Within PET-OMat-S (machine-learned potential), Fe₂CoSi (space group C2/m) is found to have a maximum zone-centre vibrational frequency of the computational cell of 356.6 cm-1.
Within Tersoff (force field), SiGe3 (space group R3m) (-1.5% biaxial strain in the (0001) plane) is found to have a total energy per atom referenced to zero strain of 6.109 meV per atom and a ⟨σ_∥⟩ (tension positive) of -3.037 GPa.
Within r2SCAN meta-GGA, Cs2AuBr (space group Cmcm) is found to have a ρ of 5.002 g/cm3, an average nearest-neighbor distance of 3.454 Å, a lattice parameter a of 5.120 Å, a b lattice parameter of 27.64 Å, a unit-cell parameter c of 5.092 Å and an average nearest-neighbor distance at the 6-coordinate Br site of 3.614 Å.
Ge₂Sn₄Se₅Te (space group P3m1) (-0.5% biaxial strain in the (11-20) plane) was studied in SevenNet-l3i5 (machine-learned potential), where its lowest zone-center optical phonon frequency (negative if imaginary) equals 24.21 cm-1.